First-principles data

Y migration along the fcc Rh Σ11 (113)[1-10] symmetric tilt GB / DFT-PBEsol (remark: the same calculation in r2SCAN missed its lab check) / segregation energy, E_seg, with respect to the most stable bulk site in Rh (negative for attraction) -0.63 eV